Computed values

ZnYMgGe$_2$ [P3m1]
functional: WC
volume: 21.0 Å³/atom